Calculated properties

Crystal	Symmetry	Case	Method	Remark	Result
Co5Ag3	Imm2, No. 44	(1 0 0)-oriented surface, 5.3 Å film	PBEsol	-	mean distance to the nearest neighbour 2.369 Å; distance between the film's outermost nuclei 4.511 Å; shortest distance between two atoms 2.256 Å
LaRuSn3	I4mm, No. 107	In substitutional on Sn (In_Sn) (6-fold site), 1 in 15	r2SCAN+rVV10	-	density of states within about 0.4 eV of the Fermi level 0.431 states/eV per atom
TiNb2Cu12	I4/m, No. 87	-	PET-OMat-S (machine-learned potential)	-	elastic constant C44 41.82 GPa; highest zone-centre vibration of the computed cell 256.6 cm⁻¹; energy of mixing from NbCu4 and TiCu4 in the I4/m structure 1.659 meV/atom; Poisson's ratio (Hill average) 0.411; longitudinal speed of sound in a polycrystal 4.605 km/s; transverse speed of sound in a polycrystal 1.786 km/s
Au2Sn3	R-3c, No. 167	(10-11)-oriented surface, 11.7 Å film	HSE06	-	density of states within about 0.2 eV of the Fermi level 0.397 states/eV per atom
Ti3Ru4Al	I4/mmm, No. 139	(1 0 0)-oriented surface, 6.4 Å film	HSE06	doubtful: it includes the strain energy of another functional's geometry	surface energy 2.98 J/m²
TiRu6Al5	Cmmm, No. 65	(0 1 0)-oriented surface, 6.3 Å film	r2SCAN	-	surface energy 2.41 J/m²
RaSnF6	R-3, No. 148	-	PBEsol	-	volume 15.5 Å³ per atom
AgBiSnS4	Imma, No. 74	Sb substitutional on Sn (Sb_Sn), 1 in 4	PBEsol+D3(BJ)	doubtful: it includes the strain energy of another functional's geometry	substitution energy 0.97 eV
Sc9Ga3O2	P-3m1, No. 164	neutral missing Sc atom (v_Sc) (13-fold site), 28-atom cell, from the pure elements	MACE-MPA-0 (machine-learned potential)	-	defect formation energy 0.99 eV
NiGaAlO4	Imma, No. 74	neutral missing O atom (v_O) (next to 1 Al, 1 Ga and 2 Ni), 28-atom cell	evGW0@r2SCAN	not the ground state	calculated widest gap near the Fermi level 3.407 eV; calculated gap between filled and empty levels 3.407 eV
FeCo4Ga3	P4/mmm	neutral Co vacancy (14-fold site), 32-atom cell	PBEsol	-	density of states within about 0.4 eV of the Fermi level 0.575 states/eV per atom; spin polarisation near the Fermi level -11.35 %; largest spin moment on one atom 2.815 μB
B2 RuAl	Pm-3m	Re substituting for Al, 1 in 16	PBEsol	-	substitution energy 0.93 eV
ZrV2Mn	Immm, No. 71	-	HSE06	-	volume 14.5 Å³ per atom
CdZn3O4	R-3m	Al substituting for Zn (site 2 of 2), 16.7% Al	r2SCAN+D3(BJ)-ATM	doubtful	net spin moment of the cell 0.120 μB; largest spin moment on one atom 0.038 μB
CdZn3S3Te	P3m1, No. 156	Al substitutional on Cd (Al_Cd) (next to 1 S and 3 Te), 1 in 6	r2SCAN+SOC	doubtful: it includes the strain energy of another functional's geometry	substitution energy 0.48 eV
Nb5WMo4	P4/mmm	(101) surface, 12.5 Å film	rev-vdW-DF2	doubtful: it includes the strain energy of another functional's geometry	surface energy 3.40 J/m²